Simulation summary

When platinum disulfide (#164) (+0.8% (0001) biaxial strain) is calculated with r²SCAN+D3(BJ)-ATM (remark: doubtful: it relaxed to a cell whose proportions differ from the given one's by over 8%), the lowest optical phonon at the zone centre (negative if imaginary) is 303.4 cm⁻¹.
We ran DFT (PBEsol) on PbCdCs2Br6 (#123) (+1.5% (100) biaxial strain) and found that its energy relative to the unstrained cell is 2.757 meV/atom and its mean in-plane stress, positive in tension is 0.793 GPa.
When MoTi2Si6 (P-3m1) (at 5 GPa) is calculated with RPBE+SOC, the calculated band gap is 0.00 eV.
We ran PET-MAD-S 1.6 (machine-learned potential) on alpha-molybdenum disilicide and found that its shear modulus (Hill average) is 182.7 GPa, its Young's modulus (Hill average) is 413.5 GPa and its energy relative to the P6222 structure is -32.03 meV/atom. Experimentally, MoSi2 (I4/mmm) has a shear modulus of 164.8 GPa (tetragonal, sample density 5.991 g/cm3, about 96% dense) and a Young's modulus of 400 GPa (298 K).
When Sr3Ga2CrO8 (P21) is calculated with r2SCAN meta-GGA, the largest spin moment on one atom is 2.000 μB.
We ran DFT (PBEsol) on HfZrV2O8 (C222) and found that its largest spin moment on one atom is 0.817 μB.
When NbZrN2 (#187) (uniaxial strain ε = +3.6% along [11-20]) is calculated with DFT (PBE), the volume is 11.6 Å³ per atom.
We ran DFT-LDA on ordered W0.5Mo0.5S2 (#187) (+1% (0001) biaxial strain) and found that its energy relative to the unstrained cell is 3.311 meV/atom and its mean in-plane stress, positive in tension is 3.047 GPa.